Calculated properties

Crystal	Symmetry	System	Theory	Remark	Result
atomic N on the W(110) surface	-	the most weakly bound atom of an adsorbed layer of 5.3 N atoms/nm² (3 per cell), with the others left on the surface, most stable site	rev-vdW-DF2	-	N vibrational frequency (lowest of three modes, frozen lattice) 85 cm-1; intermediate frequency among the three frozen-host vibrational modes of the nitrogen atom 567 cm-1; vibrational wavenumber of N in the frozen host (highest of its three modes) 567 cm-1
OH-terminated amorphous SiO2 (4.1 OH nm⁻²)	-	band of the antisymmetric deformation of CH3 bonded to C (mixed with the scissor of CH2 bonded to C and N; antisymmetric deformation of CH3 bonded to N; 6 modes per cell) at the reacting site after the step O-H* + Hf(NEtMe)4 → O-Hf(NEtMe)3* + HNEtMe, lateral cell size 1.5 nm²	r2SCAN+rVV10	such values missed their lab check in r2SCAN+rVV10; one small patch, and a learned potential made the glass; the product may have lower forms	harmonic freq. (intensity-weighted avg.) 1480 cm-1; harmonic wavenumber ν̃ of the deuterated analogue (D instead of H) 1062 cm-1
cyclo[C(CH2CH3)(SiI2)CHCHCHCH] adsorbed on Si-terminated NiSi2(111)	-	-	rev-vdW-DF2	-	net QTAIM charge on the adsorbate -1.16 e; ΔΦ (after minus before adsorption) at one adsorbate per 1.54 nm² -0.26 eV; largest harmonic frequency of the adsorbed species 3095 cm-1
reactant complex of the gas-phase ligand exchange Ni(CH2CHCH2)Cp + AlH3 → NiHCp + AlH2(CH2CHCH2)	-	total electron spin 0	PW6B95-D3(BJ)//ωB97X-D3(BJ)	not checked against measurements	enthalpy at 298 K with respect to the infinitely separated reactants -82.2 kJ mol⁻¹
β-Si3N4(0001) with 6.0 NH2/nm² and 6.0 NH/nm²	-	band of the rock of CH3 bonded to C (mixed with the rock of CH3 bonded to N; C-C stretch of CH3 bonded to C; the highest in wavenumber of 3 such; 2 modes per cell) at the reacting site after the step N-H* + Hf(NEtMe)4 → N-Hf(NEtMe)3* + HNEtMe, lateral cell size 1.5 nm²	r2SCAN+rVV10	such values missed their lab check in r2SCAN+rVV10; the product may have lower forms	ν̃_harm of the band's lowest-wavenumber component 1061 cm-1; highest harmonic frequency in the band 1084 cm-1
amorphous In-Ga-Zn oxide (In:Ga:Zn = 3:1:2)	-	In atom (bonded to 6 O at 2.13 to 2.28 Å), defect-free, quenched sample 7	r2SCAN with semicore states	such values missed their lab check, which had only other elements; a learned potential made the glass	¹¹⁵In NMR quadrupolar coupling parameter C_Q 79 MHz
In-Ga-Zn oxide (amorphous, 1:3:2 metal atomic ratio)	-	O atom (bonded to 1 Ga and 3 Zn; 3.62 Å from the defect) at an O vacancy holding one H (charge -1; as H on metal; the missing O was bonded to 1 In, 1 Ga and 2 Zn; nearest metals Ga at 1.5 Å, Zn at 1.9 Å, Zn at 2.6 Å, In at 2.7 Å and Ga at 3.6 Å)	HSE06 on r2SCAN geometries	such values missed their lab check; a learned potential made the glass; it may ionize in a larger cell; metals trap two of the electrons, and in HSE06 such forms are almost never as stable as charge +1; the sign means little, as η is near 1	C_Q (e²qQ/h) of ¹⁷O -2.13 MHz
gaseous ZrCl2(OH)2	-	name: dichlorodihydroxozirconium	binary-encounter-Bethe (BEB) theory on Hartree-Fock orbitals with an ωB97M-V threshold	not checked against measurements; Hartree-Fock's electronic state may differ from DFT's	total electron ionization (EI) cross-section maximum 13.1 Å²; peak position of the electron-impact ionization cross section 80 eV
clean (010) surface of β-Ga2O3	-	Mo atom (in ClMoO2; bonded to 2 O and Cl, and to 2 O of the surface) of the adsorbed product of the step MoO2Cl2 → MoO2Cl* + Cl*, surface coverage 0.73 nm⁻²	r2SCAN ΔSCF on r2SCAN+rVV10 geometries	its lab check passed, but had no case like this; the surface is metastable, as it has a lower form; its calibration, in a metal, may not carry over; the product may have lower forms; less sure, as electrons probably drifted into a level that the hole pulls down; functionals disagree widely; less sure for a transition metal in a compound	Mo 3d5/2 core-level binding energy (CLBE, from the surface's pre-adsorption vacuum level, aligned to one measured peak) 238.43 eV
amorphous HfSiO4 with one added Rh atom	-	total charge +2, EF halfway between the band edges, sample mean over cells with the metal at each cell's lowest-energy site	PBEsol on r2SCAN geometries	not checked against measurements; a learned potential made the glass	solution energy relative to bulk Rh 3.44 eV; E_sol vs. isolated Rh atom -3.24 eV
pseudomorphic Ni on Pt(100)	-	-	r2SCAN+rVV10	this method missed its lab check on wetting; the program warned about an electronic state	incremental formation energy per atom of layer 2 vs. unstrained bulk metal 0.16 eV; incremental formation energy per atom of layer 3 vs. unstrained bulk metal 0.15 eV
the reaction Ru(acac)3* → Ru(acac)2* + acac* on Al-terminated RuAl(100)	-	acac: acetylacetonate	r2SCAN+rVV10//rev-vdW-DF2	the same calculation in rev-vdW-DF2 missed its lab check; the path may rise further; only an estimate, as no saddle converged	Ea from the adsorbed reactant 0.48 eV; transition-state level on the energy profile, with the gas-phase reactant as zero -2.95 eV
rhombohedral La2Ir7	R-3m	geometry optimized at the r²SCAN level	r2SCAN+SOC	-	average carrier speed at the Fermi level 1.88 ×10⁵ m/s
wurtzite Al0.67Sc0.33N with 8.33% Ca and 8.33% Hf on the cation sublattice	-	zero pressure, one Al24Sc16Hf4Ca4N48 SQS, single-domain state	DFT (LDA)	not checked against measurements	C11 271 GPa; C12 172 GPa; C13 140 GPa; C33 104 GPa; C44 113 GPa
nanosheet of InSe with 3 quadruple layers arranged as AbbA BccB CaaC	-	stacking written from the bottom layer up, anion sites capitalized	r2SCAN+rVV10	-	separation of the closest atomic planes of layers 1 and 2 (numbered bottom to top) 3.125 Å; separation of the closest atomic planes of layers 2 and 3 (numbered bottom to top) 3.125 Å
the gas-phase dissociation InMe(OAc)⁻ → In(OAc)⁻ + CH3	-	-	ωB97M-V//ωB97X-D3(BJ)	not checked against measurements	ΔE_diss(0 K) 2.35 eV
an isolated pair of neutral Li and B atoms	-	lowest electronic state found, classical scattering by the repulsive part of the potential, by centre-of-mass energy	scalar-relativistic LDA	not checked against measurements	momentum-transfer cross section at 100 eV 0.716 Å²; momentum-transfer cross section at 300 eV 0.299 Å²; momentum-transfer cross section at 1000 eV 0.0861 Å²; momentum-transfer cross section at 3000 eV 0.0208 Å²
an O vacancy near the interface of amorphous HfO2 on amorphous InGaZnO4	-	2.0 Å into the amorphous InGaZnO4 from interface 2, total charge +1, reaction: H in the O vacancy → the vacancy + H on a nearby anion	HSE06 + transition-state theory with a kT/h prefactor	one path at one site in one model; not checked against measurements	base-10 logarithm of the reverse rate constant (s⁻¹) including zero-point energy at 125 °C -5.2; base-10 logarithm of the reverse rate constant (s⁻¹) including zero-point energy at 400 °C 2.4
electron-attachment-induced fragmentation of vapor-phase NiI2 into NiI⁻ and neutral I	-	-	CCSD(T)//ωB97X-D3(BJ)	not checked against measurements; a ground state's spin is unsure	thermodynamic threshold (T = 0 K) 1.02 eV
indium gallium oxide (amorphous, 1 In per 2 Ga)	-	O atom (bonded to 1 In and 3 Ga; 2.81 Å from the defect) at an O vacancy holding one H (charge +1; as H on metal; the missing O was bonded to 1 In and 3 Ga; nearest metals Ga at 2.1 Å, Ga at 2.1 Å, In at 2.2 Å, Ga at 2.4 Å and Ga at 3.2 Å)	DFT-r2SCAN	such values missed their lab check; a learned potential made the glass	C_Q (e²qQ/h) of ¹⁷O 4.31 MHz; quadrupole asymmetry parameter η 0.52
Sc2O3 glass	-	one H2O molecule, lowest-energy solute site in one amorphous cell, centred 1.58 Å from the nearest atom of the solute-free host, minimum solute–host separation r(H–O) = 1.40 Å	PBE0-D3(BJ) on r2SCAN+rVV10 geometries	not checked against measurements; a learned potential made the glass; bonds of the glass change; for the intact gas, which may also react with the glass	incorporation energy relative to the isolated gas species (negative if bound) -0.42 eV
tetragonal LuNi4As2	P4_2/mnm	-	DFT-r2SCAN	-	length of lattice vector a 7.137 Å; unit-cell edge length c 3.719 Å
ferroelectric lithium metatantalate	R3c	B dopant on a Li site	DD-RSH-CAM	a charge may not be stable	transition level ε(2+/1+) measured from the VBM 5.69 eV; transition level ε(2+/1+) measured down from the CBM 0.94 eV; transition level ε(1+/0) measured from the VBM 5.74 eV; transition level ε(1+/0) measured down from the CBM 0.88 eV
In-Ga-Zn oxide (amorphous, 4:2:3 metal atomic ratio)	-	hydroxyl's H at interstitial H (charge -1; with two electrons trapped on metals)	LAK on r2SCAN geometries	such values missed their lab check, which had only other elements; a learned potential made the glass; most sites may ionize in a larger cell; some sites include a lasting rearrangement of the glass; most sites are probably less stable than at charge +1	²H nuclear quadrupole coupling constant C_Q (mean absolute value, 23 sites) 0.227 MHz; ²H C_Q magnitude (min. of 23 sites) 0.111 MHz; ²H C_Q magnitude (max. of 23 sites) 0.291 MHz; ²H NQCC (C_Q) magnitude scatter (1σ, N = 23 sites) 0.051 MHz; avg. absolute ²H QCC (C_Q, 3 sites, attached O bonded to 1 Ga + 1 Zn) 0.184 MHz; size of the quadrupole coupling C_Q of ²H (mean over the 4 sites where its O is bonded to 2 In) 0.227 MHz
breaking of the Hf-O bond by HF(aq) in hafnium silicate modeled as the cluster Hf(OH)3-OSi(OH)3	-	plus 3 explicit H2O, etchant conc. 1 M, route beginning with attachment of the incoming group to the metal	ωB97M-V/SMD//B3LYP-D4	this method missed its lab check; includes the metal's uptake of water; the metal may hold too few waters; forms with a further bridge, which can be much lower, were left out	complexation free energy at 25 °C (reactant complex minus separated reactants) -61.9 kJ mol⁻¹; G(TS1) − G(separated reactants) for Hf–F formation at 25 °C -5.2 kJ mol⁻¹; Gibbs energy change at 25 °C from the separated reactants to the first intermediate (bond uncleaved, metal bearing a new group other than water) -90.2 kJ mol⁻¹; G(TS2, 2 H transfers) − G(separated reactants) at 25 °C -49.7 kJ mol⁻¹; free energy of intermediate 2, with the bond unbroken and a new non-aqua ligand on the metal centre, relative to the isolated reactants at 25 °C -56.9 kJ mol⁻¹; free energy at 25 °C of the third activated complex (cleavage of the Hf-O bond) with the separated reactants taken as zero -25.8 kJ mol⁻¹
a-InGaZnO4 (cooling rate 3 K/ps)	-	O atom (bonded to 1 In, 1 Ga and 1 Zn; 3.86 Å from the defect) at interstitial H (charge -1; as a hydroxyl; nearest metals In at 2.3 Å, Ga at 2.5 Å, In at 2.5 Å, Ga at 2.8 Å and Zn at 3.0 Å)	DFT-r2SCAN	not checked against measurements; a learned potential made the glass; metals trap two of the electrons, and in HSE06 such forms are almost never as stable as charge +1; without the cell's charged background, about 0.2 eV higher per unit of positive charge; with the core hole its sign may differ	initial-state O 1s core-level binding energy shift relative to the O average in the defect-free film 0.09 eV; ΔEB(O 1s, initial state) with respect to the same site in the defect-free cell -0.01 eV
gaseous Zn(Me-amd)2	-	name: bis(N,N'-dimethylacetamidinato)zinc	ωB97M-V without VV10//ωB97X-D3(BJ)	not checked against measurements	isotropic static electronic polarizability 23.5 Å^3
C at the asymmetric 35.4° grain boundary (1 -4 1)/(-11 -4 5) (Σ27) in bcc Mo	-	lowest-energy decoration found, 6.33 solute atoms per nm²	DFT-PBEsol	not checked against measurements; the solute changed the boundary's structure	mean segregation energy per solute atom from the most favorable site in bulk Mo, negative if bound -2.19 eV
wurtzite GaN	P63mc	P on N's site next to a vacancy of N, in its lowest form at each charge	DFT-HSE06	not checked against measurements	relaxation volume in charge state 0 12.1 Å^3; slope of the defect formation energy versus biaxial strain in the (001) plane (tensile positive) for charge state 0 -197 meV/%; dE_f/dε for uniaxial stress ∥ [100] (ε > 0 in tension, q = 0, min. over orientations) -93 meV/%; maximum ∂E_form/∂ε over orientations, uniaxial tension along [100] with lateral relaxation, charge state 0 -15 meV/%
gas-phase dissociative ionization e⁻ + MoCpBr → MoCp + Br⁺ + 2 e⁻	-	-	CCSD(T)//ωB97X-D3(BJ)	not checked against measurements	thermodynamic threshold (T = 0 K) 16.47 eV
Si-Br bond breaking on halogen-etched silicon with H2O as the attacking species (Si(SiH3)3-Br cluster, aq.)	-	+3 explicit H2O, pure H2O, direct, no adduct, not the lowest path found	DLPNO-CCSD(T)/CBS//B3LYP-D4 plus ωB97M-V/SMD solvation	this method missed its lab check; rough, as a constrained structure stands in for a saddle	free energy of activation ΔG_act (25 °C, max. rise from reactants or any prior minimum) 30.8 kJ mol⁻¹
tetragonal hafnium(IV) silicate (HfSiO4)	I4_1/amd	vacancy–H defect pair (V(Hf)–H(i)), charge 0, spin 1/2, about C1 symmetry, nucleus: Hf with 8 O at 2.11 to 2.27 Å, 4.17 Å from the atom with the most spin	DD-PBE0 on HSE06 geometries	this charge is never the stable one	spin density integrated over the atom's Voronoi cell 0.000 electrons